Calculated properties

crystal  space group  case  theory  result
Ba₃AgCrN₃  P6₃/m  -  r2SCAN meta-GGA  surface energy of the most stable facet and termination 0.47 J/m2; work function of the most stable termination of the lowest-energy surface 2.56 eV
Mg₁₅BeO₁₆  P4₂/nmc  -  r2SCAN0  E_form -2.6 eV/atom
Zr₃NbC₄  R-3m  -  r2SCAN meta-GGA  D_calc 6.85 g/cm3; energy relative to the most stable decomposition products 7 meV per atom; atomisation energy per atom 7.67 eV/atom; D(EF) 0.25 per eV per atom
BaNb2CO3  I4/mmm  -  r2SCAN meta-GGA  D_calc 6.45 g/cm3; energy relative to the most stable decomposition products 209 meV per atom; atomisation energy per atom 6.65 eV/atom; D(EF) 0.21 per eV per atom
Ca₁₆La₇Sb₈AsO₄₈  P1  -  r2SCANh  computed electronic band gap 4.4 eV
Sc₂O₂Se  P-3m1  -  r2SCAN meta-GGA  bulk elastic modulus 137 GPa
Ta₂Co₂AlGe  P-4m2  (111) surface plane  r2SCAN meta-GGA  surface energy 2.3 J/m2
Ba₂La₁₄Al₄O₅Te₂  I4/mmm  -  r2SCAN+rVV10  shear modulus 33 GPa; Young's modulus of elasticity 85 GPa